DFT results

MACE-MPA-0+D3(BJ) (machine-learned potential) gives YGaB2O6 in R-3 an elastic constant C44 of 64.12 GPa, a ν (Hill average) of 0.303, a polycrystalline longitudinal elastic wave velocity vl of 7.586 km/s, a shear sound speed (polycrystalline) of 4.032 km/s and an elastic-constant Debye temperature TD of 617.0 K.
MACE-MPA-0 (machine-learned potential) predicts that ZrMnPd6 in P4/mmm, #123 has an elastic constant C44 of 91.62 GPa, a ν (Hill average) of 0.302, a polycrystalline longitudinal elastic wave velocity vl of 4.959 km/s, a shear sound speed (polycrystalline) of 2.641 km/s and an elastic-constant Debye temperature TD of 348.5 K.
PET-OMat-S (machine-learned potential) predicts that Cu5Al3 in P3m1 has an elastic constant C44 of 38.99 GPa, a ν (Hill average) of 0.351, a polycrystalline longitudinal elastic wave velocity vl of 5.172 km/s, a shear sound speed (polycrystalline) of 2.477 km/s and an elastic-constant Debye temperature TD of 350.2 K.
SevenNet-l3i5 (machine-learned potential) predicts that Sr2IrO4 in I4/mmm, #139 has an elastic constant C44 of 46.47 GPa, a ν (Hill average) of 0.312, a polycrystalline longitudinal elastic wave velocity vl of 5.360 km/s, a shear sound speed (polycrystalline) of 2.799 km/s and an elastic-constant Debye temperature TD of 384.4 K.
PET-MAD-S 1.6 (machine-learned potential) predicts that MgY3Ga2 in P4/mmm, #123 has an elastic constant C44 of 38.45 GPa, a ν (Hill average) of 0.306, a polycrystalline longitudinal elastic wave velocity vl of 4.230 km/s, a shear sound speed (polycrystalline) of 2.236 km/s and an elastic-constant Debye temperature TD of 257.0 K.
PET-OMat-S (machine-learned potential) gives La2Ag3Al4Ge in P-4m2, #115 an elastic constant C44 of 14.88 GPa, a ν (Hill average) of 0.369, a polycrystalline longitudinal elastic wave velocity vl of 4.139 km/s, a shear sound speed (polycrystalline) of 1.885 km/s and an elastic-constant Debye temperature TD of 228.0 K.
PET-OMat-S (machine-learned potential) gives Fe4ZnGaN2 in P-6m2 (remark: doubtful: it relaxed to a cell whose proportions differ from the given one's by over 8%) an elastic constant C44 of 70.69 GPa, a ν (Hill average) of 0.294, a polycrystalline longitudinal elastic wave velocity vl of 5.225 km/s, a shear sound speed (polycrystalline) of 2.821 km/s and an elastic-constant Debye temperature TD of 424.7 K.
MACE-MPA-0 (machine-learned potential) predicts that Fe6GaGe2 in P-62m, #189 has an elastic constant C44 of 51.70 GPa, a ν (Hill average) of 0.389, a polycrystalline longitudinal elastic wave velocity vl of 5.013 km/s, a shear sound speed (polycrystalline) of 2.138 km/s and an elastic-constant Debye temperature TD of 309.3 K.
SevenNet-l3i5 (machine-learned potential) predicts that VCr7 in I4/mmm, #139 has an elastic constant C44 of 99.32 GPa, a ν (Hill average) of 0.354, a polycrystalline longitudinal elastic wave velocity vl of 6.942 km/s, a shear sound speed (polycrystalline) of 3.298 km/s and an elastic-constant Debye temperature TD of 485.5 K.
SevenNet-l3i5+D3(BJ) (machine-learned potential) predicts that BeOsSi in I4mm, #107 has an elastic constant C44 of 55.71 GPa, a ν (Hill average) of 0.379, a polycrystalline longitudinal elastic wave velocity vl of 5.884 km/s, a shear sound speed (polycrystalline) of 2.602 km/s and an elastic-constant Debye temperature TD of 392.3 K.
PBEsol gives La2CoAuC in P4/mmm, #123 an elastic constant C44 of 23.74 GPa, a ν (Hill average) of 0.326, a polycrystalline longitudinal elastic wave velocity vl of 4.219 km/s, a shear sound speed (polycrystalline) of 2.146 km/s and an elastic-constant Debye temperature TD of 262.7 K.
PET-OMAD-S (machine-learned potential) predicts that AsInS2 in R3m, #160 (remark: doubtful: it relaxed to a cell whose proportions differ from the given one's by over 8%) has an elastic constant C44 of 19.87 GPa, a ν (Hill average) of 0.270, a polycrystalline longitudinal elastic wave velocity vl of 3.542 km/s, a shear sound speed (polycrystalline) of 1.988 km/s and an elastic-constant Debye temperature TD of 237.8 K.
MACE-MPA-0 (machine-learned potential) gives Ni3Ir4 in I4/mmm an elastic constant C44 of 171.0 GPa, a ν (Hill average) of 0.296, a polycrystalline longitudinal elastic wave velocity vl of 5.448 km/s, a shear sound speed (polycrystalline) of 2.934 km/s and an elastic-constant Debye temperature TD of 412.9 K.
PET-OMat-S (machine-learned potential) predicts that Hf3Zr3Ge2Si in P-62m, #189 has an elastic constant C44 of 74.33 GPa, a ν (Hill average) of 0.302, a polycrystalline longitudinal elastic wave velocity vl of 4.691 km/s, a shear sound speed (polycrystalline) of 2.500 km/s and an elastic-constant Debye temperature TD of 307.4 K.
PET-OMat-S (machine-learned potential) gives Cd2Mg4S5Se in P3m1, #156 an elastic constant C44 of 15.90 GPa, a ν (Hill average) of 0.347, a polycrystalline longitudinal elastic wave velocity vl of 4.893 km/s, a shear sound speed (polycrystalline) of 2.371 km/s and an elastic-constant Debye temperature TD of 272.4 K.
PBEsol predicts that AgTaO3 in Pm-3m, #221 (using the KTaO3 cell parameters) has an elastic constant C44 of 57.87 GPa, a ν (Hill average) of 0.307, a polycrystalline longitudinal elastic wave velocity vl of 5.966 km/s, a shear sound speed (polycrystalline) of 3.150 km/s and an elastic-constant Debye temperature TD of 449.2 K.
MACE-MPA-0 (machine-learned potential) gives Pt8Li in I4/mmm, #139 an elastic constant C44 of 92.26 GPa, a ν (Hill average) of 0.356, a polycrystalline longitudinal elastic wave velocity vl of 4.046 km/s, a shear sound speed (polycrystalline) of 1.915 km/s and an elastic-constant Debye temperature TD of 259.2 K.
SevenNet-l3i5 (machine-learned potential) gives UNi6Ge6 in P6/mmm an elastic constant C44 of 34.88 GPa, a ν (Hill average) of 0.354, a polycrystalline longitudinal elastic wave velocity vl of 4.569 km/s, a shear sound speed (polycrystalline) of 2.174 km/s and an elastic-constant Debye temperature TD of 301.7 K.
PET-MAD-S 1.6 (machine-learned potential) gives ordered Hg0.5Cd0.5S0.5Te0.5 in R3m, #160 an elastic constant C44 of 12.72 GPa, a ν (Hill average) of 0.354, a polycrystalline longitudinal elastic wave velocity vl of 3.169 km/s, a shear sound speed (polycrystalline) of 1.507 km/s and an elastic-constant Debye temperature TD of 161.8 K.
SevenNet-0 (machine-learned potential) gives Mg2PdAl in P4/mmm an elastic constant C44 of 43.64 GPa and a ν (Hill average) of 0.348.
PET-OMat-S (machine-learned potential) gives Zr2NbB6 in R-3m, #166 an elastic constant C44 of 247.8 GPa, a ν (Hill average) of 0.155, a polycrystalline longitudinal elastic wave velocity vl of 9.266 km/s, a shear sound speed (polycrystalline) of 5.919 km/s and an elastic-constant Debye temperature TD of 900.3 K.
MACE-MPA-0 (machine-learned potential) predicts that CaZnSi in P-6m2, #187 has an elastic constant C44 of 30.36 GPa, a ν (Hill average) of 0.220, a polycrystalline longitudinal elastic wave velocity vl of 5.487 km/s, a shear sound speed (polycrystalline) of 3.287 km/s and an elastic-constant Debye temperature TD of 389.2 K.
MACE-MPA-0 (machine-learned potential) gives FePd6Ni in P4/mmm, #123 an elastic constant C44 of 100.1 GPa, a ν (Hill average) of 0.317, a polycrystalline longitudinal elastic wave velocity vl of 4.926 km/s, a shear sound speed (polycrystalline) of 2.549 km/s and an elastic-constant Debye temperature TD of 347.9 K.
PET-OMat-S (machine-learned potential) predicts that Mn3Fe2Pd in P3m1, #156 (using the Mn3Fe2Ni cell parameters) has an elastic constant C44 of 90.29 GPa, a ν (Hill average) of 0.273, a polycrystalline longitudinal elastic wave velocity vl of 6.122 km/s, a shear sound speed (polycrystalline) of 3.423 km/s and an elastic-constant Debye temperature TD of 511.3 K.